Relaxed structures from a DFT study of an N vacancy near the interface of Al2SiO5 on GaN(0001)

They can include metastable forms and reference structures, such as a clean host or a free molecule. Learned potentials proposed many of the starting structures, and made any amorphous part.

A periodic cell (Al30Ga75H4N74O76Si15, charge -2, net moment 1 μB), relaxed in HSE06:
274
Lattice="11.4785 0 0 -0.4415 11.47 0 0.5053 -0.5656 23.5528" pbc="T T T"
N 3.586 0.891 0.029
N 0.458 1.638 0.063
N 2.668 3.929 0.058
N 8.073 5.527 0.068
N 10.284 7.822 0.078
N 7.233 8.582 0.052
N 0.993 10.11 0.06
N 9.375 10.847 0.089
Ga 8.456 0.699 0.525
Ga 5.382 1.473 0.498
Ga 4.499 4.466 0.529
Ga 7.562 3.72 0.563
Ga 1.414 5.273 0.64
Ga 9.859 5.986 0.644
Ga 6.683 6.792 0.645
Ga 3.66 7.486 0.6
Ga 5.849 9.804 0.593
Ga 2.82 10.525 0.627
Ga 2.242 2.164 0.69
Ga 10.69 2.983 0.675
Ga 0.592 8.299 0.683
Ga 8.932 9.055 0.744
Ga -0.336 11.355 0.736
N 4.483 4.377 2.431
N 8.472 0.678 2.495
N 5.4 1.409 2.467
N 7.59 3.733 2.517
N 5.854 9.864 2.538
N 2.278 2.147 2.602
N 10.689 2.97 2.609
N 1.422 5.282 2.577
N 9.814 6.026 2.591
N 6.718 6.796 2.566
N 3.662 7.5 2.571
N 0.582 8.304 2.608
N 8.956 9.085 2.648
N 2.768 10.581 2.571
N -0.345 11.356 2.645
Ga 6.712 0.168 3.188
Ga 3.646 0.899 3.203
Ga 8.899 2.47 3.191
Ga 5.815 3.208 3.161
Ga 2.746 3.964 3.176
Ga 11.143 4.767 3.238
Ga 8.009 5.536 3.225
Ga 7.154 8.564 3.229
Ga 4.096 9.287 3.217
Ga 9.349 10.882 3.245
Ga 0.524 1.682 3.266
Ga 4.959 6.112 3.338
Ga 1.933 7.036 3.278
Ga 10.285 7.803 3.254
Ga 1.012 10.092 3.256
N 6.716 0.215 5.143
N 8.907 2.501 5.143
N 5.806 3.244 5.112
N 2.658 3.942 5.12
N 3.624 0.931 5.158
N 0.517 1.694 5.206
N 11.122 4.793 5.178
N 7.964 5.599 5.176
N 1.959 7.075 5.212
N 10.297 7.843 5.197
N 7.22 8.697 5.158
N 4.079 9.375 5.159
N 0.991 10.126 5.2
N 9.377 10.925 5.184
Ga 4.444 4.708 5.558
Ga 11.579 -0.084 5.838
Ga 8.478 0.718 5.791
Ga 5.378 1.491 5.775
Ga 2.3 2.205 5.805
Ga 10.681 3.002 5.784
Ga 7.55 3.792 5.755
Ga 1.452 5.295 5.786
Ga 9.765 6.064 5.782
Ga 6.471 6.963 5.777
Ga 0.614 8.327 5.833
Ga 8.956 9.126 5.805
Ga 5.834 9.887 5.79
Ga 2.768 10.611 5.823
Ga 3.91 7.482 5.887
N 8.499 0.711 7.749
N 5.381 1.484 7.731
N 10.697 2.995 7.743
N 7.6 3.757 7.721
N 4.51 4.552 7.673
N 1.435 5.297 7.747
N 9.834 6.059 7.732
N 11.574 -0.077 7.81
N 2.304 2.223 7.783
N 6.727 6.832 7.785
N 0.569 8.376 7.795
N 8.941 9.122 7.768
N 5.831 9.898 7.762
N 2.749 10.641 7.799
N 3.629 7.612 7.855
Ga 6.716 0.222 8.341
Ga 5.804 3.292 8.318
Ga 2.78 4.037 8.346
Ga 11.158 4.781 8.342
Ga 8.049 5.561 8.298
Ga 3.641 0.948 8.4
Ga 0.528 1.72 8.386
Ga 8.929 2.502 8.359
Ga 4.947 6.306 8.387
Ga 1.891 7.079 8.399
Ga 10.277 7.845 8.362
Ga 7.161 8.608 8.373
Ga 9.353 10.894 8.423
Ga 4.074 9.361 8.451
Ga 0.998 10.152 8.472
N 8.083 5.563 10.242
N 6.715 0.254 10.276
N 8.952 2.513 10.332
N 5.816 3.289 10.293
N 2.745 4.025 10.346
N 11.172 4.773 10.308
N 1.889 7.073 10.347
N 10.311 7.833 10.31
N 7.151 8.603 10.329
N 3.639 0.941 10.381
N 0.506 1.714 10.363
N 4.944 6.277 10.376
N 4.078 9.334 10.415
N 9.313 10.886 10.411
N 0.981 10.191 10.504
Ga 7.595 3.814 10.834
Ga 9.835 6.056 10.839
Ga 5.404 1.499 10.917
Ga 2.292 2.232 10.871
Ga 1.439 5.315 10.943
Ga 6.724 6.797 10.87
Ga 5.851 9.915 10.912
Ga 11.489 -0.041 11.042
Ga 8.443 0.743 10.955
Ga 10.701 3.027 10.961
Ga 4.501 4.526 11.018
Ga 0.584 8.341 10.952
Ga 8.919 9.044 11.005
Ga 3.644 7.541 11.103
Ga 2.819 10.623 11.115
H 9.068 8.71 12.498
O 6 10.38 12.63
O 2.236 2.112 12.746
O 7.572 3.852 12.692
O 9.802 5.694 12.697
O 6.864 6.436 12.67
O 8.346 1.117 12.835
O 5.449 1.847 12.79
O 0.959 8.204 12.777
O 11.081 0.402 12.908
O 11.109 3.18 12.885
O 4.156 4.186 12.908
O 1.193 5.476 12.859
O 3.565 7.114 12.898
O 3.29 10.514 12.897
Al 7.104 2.291 13.399
Al 0.618 1.799 13.505
Al 11.151 4.856 13.469
Al 8.199 5.45 13.482
Al 3.866 2.274 13.593
Al 2.147 6.69 13.776
Al 9.502 0.225 13.891
O 8.144 10.128 14.012
Si 6.46 10.103 14.104
Si 0.557 8.845 14.202
Al 6.371 7.065 14.265
Si 4.275 4.797 14.43
Si 2.867 10.845 14.39
O 10.504 8.918 14.504
O 1.339 10.231 14.459
O 8.143 7.065 14.612
O 5.965 8.667 14.624
O 3.452 0.946 14.673
O 5.556 5.634 14.826
Al 8.838 8.665 14.842
O 8.739 4.51 14.873
O 7.087 2.417 15.072
O 4.096 3.287 15.127
O 2.952 5.538 15.094
O 1.157 7.559 15.093
O 6.484 -0.278 15.188
O 0.779 1.709 15.181
O 11.194 5.263 15.25
O 9.713 0.778 15.48
O 3.552 10.311 15.844
Si 9.767 4.771 16.006
Al 0.108 6.76 16.439
O 8.62 9.269 16.412
Al 1.055 0.801 16.558
Si 6.648 2.43 16.566
Al 5.613 -0.362 16.665
Al 3.6 2.401 16.711
O 5.279 1.52 16.827
O 10.115 3.369 16.801
O 1.786 3.513 16.911
O 0.775 10.563 16.884
Al 9.476 1.408 17.023
Al 2.794 5.05 16.951
O 9.709 6.113 16.951
O 6.584 3.874 17.224
O 2.673 0.979 17.302
O 1.473 6.18 17.418
O 11.171 8.145 17.423
Al 2.657 10.643 17.396
O 7.738 1.576 17.502
Al 0.247 3.233 17.636
O 3.991 3.866 17.748
O 3.891 6.587 17.691
O 6.723 6.752 17.743
Si 8.147 9.702 17.835
O 6.534 10.128 17.78
O 11.314 1.386 17.854
Si 0.402 9.42 17.988
Al 8.442 6.713 18.232
O 2.034 9.05 18.205
O 4.212 10.802 18.221
O 9.355 -0.278 18.252
Si 5.327 6.871 18.519
Al 2.422 7.312 18.465
Al 5.542 4.049 18.6
O 8.457 8.429 18.795
O 11.328 4.087 19.086
Al 10.745 0.168 19.244
O 4.966 8.285 19.233
Al 5.435 10.034 19.224
O 11.247 10.215 19.203
O 9.194 2.511 19.301
O 8.855 5.278 19.253
Al 7.562 1.706 19.38
O 5.372 5.56 19.54
O 6.209 2.785 19.628
Si 9.786 4.038 19.603
O 7.073 0.072 19.998
O 2.056 6.944 20.064
O 10.685 0.892 20.903
O 5.346 9.98 21.08
O 10.147 3.748 21.229
O 1.739 -0.404 21.319
O 7.727 2.008 21.287
O 1.414 2.543 21.3
O 2.308 4.712 21.306
O 9.386 7.296 21.311
O 6.346 7.477 21.346
O 8.029 9.817 21.333
O 4.615 2.655 21.384
O 2.926 9.017 21.386
Si 6.262 2.93 21.492
O 6.712 4.472 21.47
Al 5.667 5.854 21.525
O 0.256 5.995 21.472
Si 2.424 6.338 21.509
O 4.051 6.66 21.487
O 0.235 8.618 21.468
Si 6.748 10.761 21.488
Al 9.465 2.112 21.596
Al 0.458 4.214 21.605
Al 4.602 8.41 21.59
Al 7.921 8.11 21.724
Al 0.836 0.968 21.769
Al 3.041 3.192 21.78
Si 1.518 9.563 21.847
Si 10.868 7.291 21.88
H 4.036 0.31 22.565
H 8.538 4.977 22.603
H 9.883 10.204 22.626
N 7.18 -0.365 23.247
N 6.331 2.651 23.361
N 2.32 6.499 23.372
N 9.468 1.908 23.459
N 11.676 4.149 23.524
N 5.472 5.682 23.502
N 4.629 8.701 23.524

A periodic cell (Al60Ga150H8N149O152Si30, charge +3), relaxed in HSE06:
549
Lattice="11.037 11.47 0 -11.92 11.47 0 0.5053 -0.5656 23.5528" pbc="T T T"
N -4.215 8.566 0.025
N 7.237 8.626 0.028
N -10.454 10.135 0.031
N -8.318 12.388 0.044
N -3.866 17.023 0.045
N 0.483 1.663 0.068
N 2.701 3.96 0.091
N -3.384 5.537 0.087
Ga 3.616 7.515 0.073
N -1.156 7.825 0.08
N 1.008 10.127 0.059
N -2.075 10.857 0.078
N 9.394 10.878 0.074
N 3.147 12.392 0.059
N 0.03 13.141 0.079
N 2.269 15.436 0.096
N -1.628 19.322 0.066
Ga -7.814 7.556 0.494
Ga -5.587 9.82 0.533
Ga -3.44 12.183 0.485
Ga 8.027 12.2 0.498
Ga -6.512 12.918 0.49
Ga 4.943 12.975 0.511
Ga -4.352 15.183 0.507
Ga -0.784 2.997 0.649
Ga -1.598 5.993 0.633
Ga -4.766 6.809 0.628
Ga 5.853 9.85 0.571
Ga -8.629 10.549 0.574
Ga 2.811 10.568 0.637
Ga -1.244 14.475 0.632
Ga 7.139 15.198 0.555
Ga -7.441 15.919 0.638
Ga 4.079 15.991 0.582
Ga 0.992 16.771 0.625
Ga -2.034 17.475 0.597
Ga -5.159 18.337 0.635
Ga 0.163 19.805 0.648
Ga 1.425 5.282 0.65
N 4.889 6.347 0.694
Ga 0.6 8.335 0.692
Ga -2.531 9.067 0.711
Ga -11.788 11.371 0.706
Ga -0.324 11.385 0.725
Ga -9.662 13.643 0.697
Ga 1.803 13.674 0.699
Ga -2.967 20.563 0.711
N -3.871 3.738 2.521
N -7.846 7.567 2.507
N -5.607 9.861 2.509
N 5.852 9.873 2.541
N -8.703 10.61 2.544
N -3.427 12.151 2.474
N 8.036 12.161 2.479
N -6.5 12.886 2.482
N 4.961 12.914 2.491
N -4.311 15.204 2.504
N -0.778 2.982 2.593
N 1.456 5.298 2.602
N -1.635 6.035 2.584
N -4.74 6.8 2.582
N 0.62 8.312 2.618
N -2.507 9.09 2.629
N 2.786 10.584 2.59
N -11.811 11.375 2.625
N -0.324 11.367 2.643
N -9.621 13.653 2.625
N 1.859 13.658 2.621
N -1.225 14.446 2.584
N -7.407 15.89 2.643
N 4.081 15.969 2.551
N 1.003 16.765 2.576
N -2.073 17.504 2.559
N -5.102 18.29 2.627
N 0.131 19.804 2.582
N -2.96 20.579 2.631
Ga 4.955 6.3 2.659
Ga 0.529 1.694 3.237
Ga -2.562 2.472 3.176
Ga 2.748 3.975 3.213
Ga -0.33 4.762 3.229
Ga -3.426 5.521 3.19
Ga -6.524 6.292 3.161
Ga -1.19 7.813 3.242
Ga -4.305 8.581 3.197
Ga 7.181 8.608 3.201
Ga -7.377 9.333 3.16
Ga -10.458 10.113 3.222
Ga -2.112 10.888 3.222
Ga 9.364 10.908 3.208
Ga -5.179 11.628 3.151
Ga 6.285 11.669 3.175
Ga -8.259 12.38 3.184
Ga 3.209 12.401 3.21
Ga 0.094 13.169 3.247
Ga -2.996 13.927 3.162
Ga -6.055 14.657 3.153
Ga 5.399 14.705 3.168
Ga 2.324 15.469 3.191
Ga -0.753 16.23 3.192
Ga -3.834 16.972 3.164
Ga 1.464 18.535 3.212
Ga -1.632 19.286 3.21
Ga 4.128 9.381 3.307
Ga 1.019 10.111 3.266
Ga 1.873 7.026 3.354
N 3.766 7.468 3.515
N -2.554 2.473 5.13
N -3.43 5.526 5.145
N -6.528 6.296 5.122
N -4.324 8.59 5.149
N -7.4 9.353 5.129
N -5.18 11.633 5.118
N 6.291 11.677 5.137
N -2.995 13.936 5.126
N -6.059 14.677 5.131
N 5.397 14.711 5.125
N 2.309 15.477 5.148
N -0.759 16.223 5.143
N -3.853 16.975 5.138
N 0.522 1.695 5.185
N 2.707 3.989 5.176
N -0.346 4.752 5.172
N -1.248 7.839 5.183
N 7.154 8.637 5.162
N -10.488 10.128 5.172
N 0.984 10.133 5.211
N -2.113 10.891 5.17
N 9.368 10.914 5.157
N -8.283 12.405 5.154
N 3.182 12.454 5.163
N 0.097 13.174 5.194
N 1.433 18.541 5.16
N -1.656 19.303 5.165
N 1.714 7.059 5.282
N 4.075 9.533 5.251
Ga 3.447 7.775 5.633
Ga 0.098 -0.089 5.822
Ga 2.269 2.153 5.818
Ga -0.805 2.977 5.797
Ga -3.882 3.744 5.772
Ga -1.673 6.042 5.787
Ga -4.771 6.801 5.769
Ga -7.829 7.568 5.784
Ga -2.577 9.108 5.804
Ga 8.976 9.149 5.793
Ga -5.644 9.849 5.784
Ga 5.842 9.932 5.849
Ga -8.718 10.605 5.809
Ga -0.357 11.398 5.838
Ga -3.428 12.157 5.793
Ga 8.045 12.183 5.798
Ga -6.505 12.847 5.782
Ga 4.95 12.948 5.786
Ga 1.862 13.716 5.816
Ga -1.227 14.447 5.785
Ga -4.298 15.187 5.792
Ga 4.075 15.991 5.771
Ga 1.008 16.753 5.784
Ga -2.03 17.5 5.774
Ga 0.128 19.815 5.808
Ga 1.382 5.264 5.86
Ga 0.464 8.385 5.884
Ga 2.712 10.725 5.88
Ga -7.501 15.592 5.887
Ga -4.838 18.385 5.868
N 3.654 7.556 7.604
N -0.785 2.976 7.745
N -3.879 3.737 7.724
N 4.5 4.494 7.721
N -1.652 6.045 7.728
N -4.776 6.805 7.721
N 6.71 6.798 7.699
N -7.836 7.565 7.728
N 8.927 9.099 7.736
N -5.651 9.87 7.735
N -3.428 12.162 7.741
N 8.051 12.166 7.744
N -6.533 12.928 7.723
N 4.935 12.94 7.733
N -1.228 14.455 7.734
N -4.317 15.2 7.727
N 4.06 15.989 7.723
N 0.991 16.753 7.729
N -2.094 17.511 7.707
N 0.081 -0.09 7.78
N 2.303 2.198 7.776
N 1.425 5.263 7.782
N 0.546 8.38 7.819
N -2.557 9.1 7.757
N 5.837 9.885 7.776
N -8.732 10.614 7.771
N 2.726 10.638 7.823
N -0.36 11.388 7.799
N 1.858 13.688 7.784
N 0.119 19.827 7.756
Ga -3.436 5.538 8.315
Ga 4.923 6.297 8.348
Ga -3.849 16.98 8.329
Ga 0.513 1.694 8.402
Ga -2.55 2.481 8.385
Ga 2.716 3.988 8.426
Ga -0.353 4.759 8.377
Ga -6.537 6.287 8.4
Ga 1.881 7.069 8.357
Ga -1.226 7.828 8.394
Ga -4.33 8.583 8.377
Ga 7.16 8.614 8.386
Ga -7.402 9.323 8.412
Ga 4.06 9.336 8.391
Ga -10.499 10.136 8.443
Ga -2.132 10.874 8.428
Ga 9.344 10.882 8.423
Ga -5.196 11.651 8.358
Ga 6.273 11.695 8.366
Ga -8.278 12.384 8.402
Ga 3.194 12.417 8.434
Ga 0.08 13.177 8.4
Ga -2.972 13.934 8.385
Ga -6.072 14.695 8.387
Ga 5.376 14.73 8.368
Ga 2.309 15.488 8.393
Ga -0.759 16.231 8.357
Ga 1.448 18.533 8.377
Ga -1.644 19.299 8.354
Ga 0.97 10.158 8.507
N -3.413 5.548 10.238
N -3.857 17.018 10.232
N -2.534 2.492 10.345
N -0.326 4.754 10.316
N 4.925 6.258 10.298
N 1.891 7.062 10.293
N -1.187 7.812 10.326
N -4.341 8.576 10.319
N 7.135 8.562 10.3
N 4.056 9.294 10.345
N -5.205 11.691 10.28
N 6.26 11.705 10.282
N -2.975 13.966 10.338
N -6.108 14.736 10.308
N 5.367 14.742 10.313
N -0.759 16.235 10.299
N 1.443 18.534 10.305
N -1.63 19.288 10.28
N 0.507 1.691 10.365
N 2.728 3.99 10.371
N -6.546 6.266 10.358
N -7.404 9.298 10.356
N -10.525 10.171 10.44
N -2.17 10.871 10.396
N 9.294 10.863 10.391
N -8.274 12.386 10.362
N 3.19 12.397 10.395
N 0.054 13.17 10.36
N 2.289 15.487 10.357
N 0.965 10.176 10.509
Ga -2.093 17.518 10.844
Ga 2.293 2.182 10.905
Ga -3.889 3.799 10.865
Ga 1.419 5.308 10.941
Ga -1.664 6.038 10.869
Ga -4.767 6.78 10.897
Ga 6.701 6.774 10.877
Ga 0.571 8.325 10.949
Ga -5.643 9.883 10.932
Ga 5.827 9.885 10.878
Ga -6.51 12.93 10.936
Ga 1.835 13.689 10.893
Ga -4.322 15.262 10.862
Ga 0.125 19.796 10.919
Ga -0.782 3.003 10.981
Ga 4.492 4.509 11.023
Ga -2.575 9.038 11.015
Ga 8.904 9.024 10.996
Ga -8.691 10.579 11.025
Ga 11.03 11.401 11.033
Ga -3.475 12.187 10.97
Ga 7.989 12.189 10.973
Ga 4.954 12.95 10.95
Ga -1.221 14.488 10.98
Ga 4.048 15.985 11.042
Ga 0.985 16.784 10.96
Ga -7.853 7.528 11.1
Ga 3.628 7.525 11.08
Ga 2.807 10.597 11.109
Ga -0.446 11.419 11.064
H -2.439 8.787 12.516
H -2.893 20.167 12.485
O 6.006 10.294 12.593
O -3.909 3.827 12.712
O -1.693 5.659 12.707
O -4.627 6.409 12.68
O -5.527 10.342 12.655
O 1.771 13.576 12.748
O -4.351 15.298 12.703
O -2.15 17.162 12.676
O -5.128 17.851 12.655
O 0.449 19.671 12.729
O 2.275 1.963 12.773
O 1.164 5.466 12.827
O 3.539 7.063 12.849
O 0.92 8.169 12.775
O -8.315 10.375 12.798
O -3.573 12.54 12.84
O 7.887 12.545 12.842
O -6.438 13.298 12.787
O 5.004 13.297 12.807
O -0.427 0.373 12.881
O -0.339 3.147 12.88
O 4.138 4.141 12.87
O 3.282 10.425 12.875
O -0.858 11.854 12.911
O -0.827 14.65 12.875
O 3.702 15.636 12.906
O 0.721 16.952 12.851
O 3.091 18.564 12.873
Al -4.784 13.733 13.421
Al 6.658 13.734 13.423
Al 0.609 1.743 13.498
Al -0.338 4.825 13.481
Al -3.289 5.43 13.52
Al 0.151 13.264 13.516
Al -0.805 16.329 13.479
Al -3.741 16.909 13.494
Al -8.022 13.661 13.599
Al 3.403 13.717 13.599
Al 2.092 6.711 13.732
Al 1.703 18.133 13.796
Al -2.433 11.633 13.91
Al 9.043 11.641 13.887
O 8.119 10.082 14.036
Si -5.079 10.06 14.145
O -3.396 10.09 14.098
Si 6.43 10.06 14.087
Si 0.501 8.833 14.202
Si 0.039 20.294 14.152
Al -5.132 7.034 14.282
Al 6.297 7.02 14.259
O -10.328 10.298 14.343
Si -8.746 10.724 14.271
Si 4.202 4.76 14.387
O 1.309 10.203 14.432
Si 2.843 10.799 14.364
Si 3.822 16.237 14.436
O -1.032 8.909 14.519
O -1.48 20.26 14.502
O -3.363 7.032 14.636
O -5.577 8.622 14.637
O 5.927 8.634 14.629
O -8.171 12.214 14.647
O 2.996 12.365 14.625
O -3.851 18.483 14.588
O 5.484 5.58 14.816
O -3.128 15.953 14.837
O 5.111 17.059 14.83
O -2.707 4.477 14.884
Al -2.689 8.636 14.943
Al 8.778 8.598 14.863
O 2.887 5.53 15.038
O 1.115 7.547 15.078
O 6.011 11.191 15.123
O -4.812 13.816 15.099
O 6.705 13.869 15.095
O -7.963 14.718 15.084
O 3.633 14.727 15.127
O 2.498 16.989 15.085
O 0.734 19.079 15.069
O 0.891 1.683 15.156
O -5.525 11.152 15.221
O 0.314 13.193 15.183
O -0.723 16.79 15.234
O -0.259 5.224 15.257
O -2.228 12.195 15.495
O 9.358 12.205 15.461
O -8.162 10.125 15.712
O 3.536 10.293 15.824
Si -1.681 4.74 16.02
Si -2.143 16.27 16.006
Al -6.881 11.463 16.185
Al 0.075 6.775 16.438
O 8.625 9.191 16.444
Al -0.332 18.257 16.412
Al 1.022 0.752 16.537
O -2.941 9.143 16.538
Al 5.145 11.129 16.606
Al 0.604 12.329 16.582
Si -5.23 13.915 16.596
Si 6.231 13.927 16.577
Al 3.167 13.884 16.735
O -1.346 3.346 16.841
O 4.867 13.007 16.818
O -6.714 13.171 16.811
Al -8.444 13.989 16.756
O 1.794 3.499 16.95
Al 2.743 5.111 16.861
O -10.763 10.516 16.89
O 0.758 10.609 16.878
O -1.792 14.946 16.861
O 1.321 14.984 16.943
O -2.247 17.644 16.899
O -1.733 6.091 16.958
Al 9.046 12.82 16.995
Al 2.327 16.508 16.952
Al -2.504 12.602 17.093
O -9.222 12.396 17.18
O -5.263 15.388 17.198
O 6.14 15.369 17.236
Al -8.909 10.515 17.328
O 2.242 12.469 17.291
O 1.462 6.2 17.406
O -0.282 8.179 17.41
Al 2.652 10.674 17.372
O 1.033 17.674 17.399
O 3.905 6.774 17.517
O 7.348 13.108 17.529
O -0.789 19.585 17.46
O 6.759 6.897 17.558
O -4.185 13.083 17.611
Al 0.251 3.208 17.68
O 3.978 4.023 17.67
O 6.542 10.183 17.723
Al -0.229 14.743 17.677
O 3.458 18.022 17.668
Si 8.137 9.722 17.829
O 3.544 15.335 17.756
O -0.145 1.372 17.865
O -4.745 6.812 17.858
O -7.25 10.755 17.914
O -0.623 12.884 17.887
Si 0.41 9.461 17.982
Si -3.209 9.572 18.029
Si -0.089 20.857 18.026
O 2.045 9.095 18.186
O 4.216 10.84 18.184
O -2.427 11.122 18.243
O 8.936 11.205 18.21
Al -3.45 18.272 18.16
O 1.553 20.499 18.228
Al -2.996 6.675 18.258
Si 5.347 7.063 18.271
O -4.702 10.023 18.303
Al 2.43 7.373 18.375
Si -6.184 6.834 18.548
Al -6.388 15.604 18.474
Al 2 18.769 18.459
Al 5.086 15.512 18.609
O -2.749 8.295 18.923
O 8.408 8.482 18.853
Al -6.201 9.897 19.033
O -0.119 4.062 19.143
O -0.554 15.645 19.137
O 5.032 8.362 19.204
Al 5.47 10.143 19.182
O -0.156 10.232 19.246
O -0.701 21.666 19.239
O -2.619 5.235 19.256
O 5.402 5.717 19.302
O -6.705 8.215 19.288
Al 10.303 11.632 19.257
Al -1.102 11.657 19.286
O -3.076 16.857 19.267
Al 7.116 13.207 19.382
O -2.7 14.103 19.426
O -2.276 2.502 19.474
Al -4.363 13.466 19.467
Si -2.1 15.645 19.643
O 4.891 17.005 19.575
Si -1.668 4.045 19.653
O 5.772 14.276 19.655
O -5.829 14.434 19.652
O 6.675 11.556 19.944
O 2.229 6.926 19.984
O 1.652 18.443 20.07
O -4.262 11.999 20.448
O -0.781 0.897 20.914
O -6.003 10.128 20.863
O -1.206 12.433 20.907
Al 5.571 6.052 21.002
O 5.343 10.091 21.06
O 1.432 2.56 21.326
O -1.301 3.806 21.284
O 2.397 4.694 21.298
O -5.108 7.49 21.287
O 6.348 7.551 21.329
O -8.484 9.138 21.329
O 2.909 9.065 21.343
O -10.171 11.106 21.299
O 1.008 14.053 21.328
O -1.735 15.341 21.269
O 1.92 16.205 21.323
O -2.503 18.81 21.313
O -2.039 7.166 21.354
O -3.373 9.756 21.354
O 8.039 9.89 21.354
O 1.29 11.112 21.353
O 7.233 13.423 21.353
O -7.352 13.822 21.448
O 4.187 14.078 21.428
O -4.217 14.217 21.369
Al -2.028 2.136 21.538
Al -5.809 5.873 21.516
O 0.44 6.046 21.464
Si 2.301 6.319 21.458
Al -6.817 8.486 21.456
O 0.258 8.624 21.462
Al 4.583 8.563 21.515
Si -4.585 10.793 21.452
Si 6.762 10.846 21.478
Al -2.514 13.678 21.482
Si 5.813 14.404 21.521
O 6.267 15.946 21.508
O -0.119 17.511 21.49
Si 2.001 17.83 21.508
O 3.627 18.187 21.53
O -0.155 20.116 21.456
Al 0.502 4.185 21.593
O 4.047 6.731 21.619
Si -5.835 14.491 21.59
Al 0.054 15.714 21.571
Al -3.504 8.057 21.666
Al 7.954 8.176 21.673
Al 0.837 0.984 21.767
Al 3.086 3.154 21.797
Si -9.915 9.607 21.806
Si 1.511 9.608 21.838
Al 0.389 12.494 21.778
Al 2.633 14.681 21.803
O -6.023 16.084 21.777
Si -0.56 7.294 21.887
Si -1.012 18.799 21.861
H -2.914 4.993 22.621
H -1.576 10.217 22.613
H 9.902 10.241 22.609
H 3.596 11.82 22.593
H -7.85 11.86 22.578
H -3.334 16.47 22.579
N -4.703 11.092 23.245
N 6.733 11.132 23.263
N -1.999 1.932 23.433
N 2.278 6.505 23.355
N -6.805 8.763 23.442
N -2.466 13.393 23.397
N 5.887 14.16 23.426
N 1.891 18 23.374
N 0.23 4.17 23.521
N -5.985 5.716 23.527
N 4.625 8.768 23.491
N -5.639 14.146 23.462
N -0.22 15.644 23.519
